DFT results

Sn$_{2}$GeSi [Pmm2] / PET-MAD-S 1.6 (machine-learned potential) / heat of formation 0.12 eV/atom
Li2AlGaI8 [I-42m] / PBE+D3(BJ) / heat of formation -0.87 eV/atom
NiPtSi$_{2}$ [Pmc2$_{1}$] / r2SCAN+rVV10 (remark: doubtful: it includes the strain energy of another functional's geometry) / heat of formation -0.59 eV/atom
rock-salt PbS / PET-MAD-S 1.6 (machine-learned potential) / heat of formation -0.71 eV/atom [measured: formation enthalpy = -100.4 kJ/mol, or -0.5203 eV/atom (298 K)]
W$_{3}$NbC$_{4}$ [Pm-3m] / LDA / heat of formation -0.05 eV/atom
Mg$_{3}$CdSeTe$_{3}$ [Pmm2] / PBEsol / heat of formation -0.77 eV/atom
Nb$_{5}$Sb$_{4}$ [I4/m] / MACE-MPA-0 (machine-learned potential) / heat of formation -0.33 eV/atom
α-quartz SiO2 [P3221] / PBE / heat of formation -2.78 eV/atom [measured: formation enthalpy = -910.9 kJ/mol (low quartz (α-quartz), 298 K)]
Ga$_{5}$In$_{2}$P$_{7}$ [Imm2] / SevenNet-0 (machine-learned potential) / heat of formation -0.35 eV/atom
TaNbW2S4Se4 [P-6m2] / PET-OMat-S (machine-learned potential) (remark: doubtful: it includes the strain energy of another functional's geometry) / heat of formation -0.78 eV/atom
Al$_{5}$GaAs$_{6}$ [Cm] / PET-OMat-S (machine-learned potential) / heat of formation -0.45 eV/atom
HfN [P6$_{3}$/mmc] / r2SCAN (remark: doubtful: it includes the strain energy of another functional's geometry) / heat of formation -1.96 eV/atom [measured: HfN (Fm-3m): formation enthalpy = -369.3 kJ/mol (298 K)]
TiTaV2O8 [P2/m] / PW91 (remark: doubtful: it includes the strain energy of another functional's geometry) / heat of formation -2.64 eV/atom
ZnMgLi$_{4}$SiGeO$_{8}$ [Pm] / PBEsol / heat of formation -2.28 eV/atom
In2GaAl3Sb2As4 [Cm] / LDA (remark: doubtful: it includes the strain energy of another functional's geometry) / heat of formation -0.25 eV/atom
Rb$_{4}$MoSeS$_{3}$ [R3m, rhombohedral] / PBE / heat of formation -0.86 eV/atom
Pt$_{2}$GeSi [Pm] / r2SCAN (remark: doubtful: it includes the strain energy of another functional's geometry) / heat of formation -0.58 eV/atom
In$_{6}$TeSe$_{2}$S$_{3}$ [Cm] / r2SCAN+D3(BJ) (remark: doubtful: it includes the strain energy of another functional's geometry) / heat of formation -0.66 eV/atom
Cu$_{4}$SiGeO$_{8}$ [I-4m2] / PBE+D3 (remark: doubtful: it includes the strain energy of another functional's geometry) / heat of formation -1.16 eV/atom
Ir2RhCo9 [P-62m] / r2SCAN (remark: doubtful: it includes the strain energy of another functional's geometry) / heat of formation 0.04 eV/atom
Al$_{3}$Ga$_{2}$InAs$_{6}$ [Cm] / PET-OMAD-S (machine-learned potential) / heat of formation -0.34 eV/atom
Zr$_{2}$LaNaO$_{6}$ [I-42m] / r2SCAN (remark: doubtful) / heat of formation -3.50 eV/atom
AuInAsCl [Pmn21] / LDA (remark: doubtful: it includes the strain energy of another functional's geometry) / heat of formation -0.20 eV/atom
Tl3AlGa2Se5Te [Cm] / PBE+D4 / heat of formation -0.37 eV/atom